Calculated properties

Formula, Space group, Method, Elastic Debye temperature [K]
Mg2ZnHgSe4, Cm, r2SCAN, 216.1